{"compound": "otherwise H-covered Si(001)-2×1", "system": "reaction PCl3(g) → PCl2* + Cl* (dissociative adsorption) at the two atoms of one dimer (bare Si and bare Si), 2.36 nm² cell", "method": "r²SCAN+rVV10", "remark": "its k-points omit Γ, so the gap may be too wide", "calculated gap between the highest occupied and lowest unoccupied levels of the unreacted thin slab (surface states included) [eV]": 1.17}
{"compound": "OH/H-terminated Ge(100)-(2×1) (one of each per dimer, all OH on one side of the row)", "system": "etch step (*Ge)2(*GeH)Ge(OH) + HBr(g) → (*Ge)2GeBr(OH) + *GeH2 (HBr breaking the Ge-Ge dimer bond), the Ge whose 2.51 Å bond is severed, initially bonded to O (1.80 Å) and Ge (2.44, 2.45, 2.51 Å), simulation cell of 1.28 nm²", "method": "HSE06-D3(BJ)//r²SCAN+rVV10", "remark": "its k-points omit Γ, so the gap may be too wide", "calculated gap between the highest occupied and lowest unoccupied levels of the thin slab before reaction, including surface states [eV]": 1.77, "E_HOMO (slab, before reaction, vs. vacuum) [eV]": -5.32, "E_LUMO (slab, before reaction, vs. vacuum) [eV]": -3.55, "calculated thin-slab energy gap at the reaction saddle point, taking surface states into account [eV]": 1.70, "calculated electronic gap of the thin slab model with surface-bound products, counting surface states [eV]": 1.85}
{"compound": "(2×1)-reconstructed Si(001) slab with the remaining surface sites capped by H atoms", "system": "reaction Ga(CH3)2* + H* → GaCH3* + CH4(g) (elimination from an adsorbed fragment; the group's CH3 leaves with the other site's H) at neighbouring atoms of two dimers in one row (Ge-Ga(CH3)2 and Ge-H), simulation box cross-sectional area: 2.36 nm2", "method": "HSE06-D3(BJ)//r²SCAN+rVV10", "remark": "its k-points omit Γ, so the gap may be too wide", "calculated gap between the highest occupied and lowest unoccupied levels of the unreacted thin slab (surface states included) [eV]": 2.42, "pre-reaction HOMO level of the slab relative to E_vac [eV]": -5.44, "pre-reaction slab LUMO (vs. vacuum) [eV]": -3.03, "calculated E_LUMO − E_HOMO of the thin slab in the TS configuration (surface states counted) [eV]": 2.22, "calculated band gap of the thin slab after the reaction step (surface states included, any gas-phase product removed) [eV]": 2.38, "highest occupied level of the slab relative to the vacuum level after the reaction and removal of any gaseous product [eV]": -5.44}
{"compound": "α-cristobalite SiO₂(101) with a single-silanol surface concentration of 4.9 × 10¹⁴ cm⁻²", "system": "reaction O-H* + GeF4 → O-GeF3* + HF (first ligand exchange), simulation box cross-sectional area: 1.63 nm2", "method": "HSE06-D3(BJ)//r²SCAN+rVV10", "calculated gap between the highest occupied and lowest unoccupied levels of the unreacted thin slab (surface states included) [eV]": 7.75, "pre-reaction HOMO level of the slab relative to E_vac [eV]": -9.19, "pre-reaction slab LUMO (vs. vacuum) [eV]": -1.44, "calculated band gap of the thin slab after the reaction step (surface states included, any gas-phase product removed) [eV]": 6.89, "highest occupied level of the slab relative to the vacuum level after the reaction and removal of any gaseous product [eV]": -9.25, "lowest unoccupied eigenvalue of the final-state slab (E_vac = 0, any gas-phase product removed) [eV]": -2.35}